First-principles data

r²SCAN gives a complex of C on the O site and La on the Al site in alpha-Al2O3 in R-3c, rhombohedral (charge 0, C1 symmetry, local vibrational mode: the 2nd highest of 2, mainly a stretch of Al-C) (remark: may lie within the host's longitudinal optical band) a kinetic energy distribution (KED) fraction for the C atom in the defect of 0.34, a fractional contribution to the mode's kinetic energy from the larger contributor of 2 aluminum atoms 1.90 Å from the defect's carbon of 0.18, a fractional contribution to the mode kinetic energy from an O atom in the neighbourhood of the defect of 0.09, a proportion of the vibrational mode's kinetic energy carried by an Al neighbour 1.90 Å away from the C of the defect (lesser share of 2 such neighbours) of 0.02 and a tilt of the defect C atom's oscillation direction away from the c-axis of 63 deg.
r2SCAN+rVV10 predicts that free-standing monolayer 1T-ZrS2 (remark: such values missed their lab check) has a valence band maximum vs. vacuum of -6.80 eV.
optB88-vdW//r2SCAN+rVV10 predicts that the reaction [C4H9S]* + CoCp(CO)2 → C5H5* + [C4H9S]Co(CO)2 (CoCp(CO)2 = dicarbonyl(cyclopentadienyl)cobalt) at a full inhibitor layer of butanethiol (bound by BuSH → C4H9S* + ½ H2; 5.7 per nm²) on clean (0001) facet of Ru (1.57 nm² cell) (remark: not checked against measurements; a higher saddle may lie on the way; an inhibitor lifts off the surface, over an unknown barrier; from a constrained structure, not a true saddle; includes a rearrangement of the surface; other bonds change too; the products lie above the transition state; the top may be a constrained point on the way into the layer) has a ΔE‡ relative to the separated reactants of 1.75 eV.
LAK on r2SCAN geometries gives a Ga atom (neighbours O at 1.89, 1.91, 1.92, 1.95 and 1.96 Å; nearest metal Ga at 2.93 Å; 4.8 Å from the defect) at an O vacancy (charge +1; the missing O was bonded to 1 In and 3 Ga; nearest metals Ga at 1.8 Å, Ga at 1.8 Å, Ga at 2.3 Å, In at 2.8 Å and Ga at 3.1 Å) in amorphous oxide of In and Ga in the atomic ratio 1:2 (remark: a learned potential made the glass; this form is never the stable one in HSE06) a s-like net spin within the atom's PAW radius of 0.002 electrons, a p-orbital spin population in the atom's PAW sphere of 0.002 electrons and a d component of the site-projected spin magnetisation (PAW sphere) of 0.001 electrons.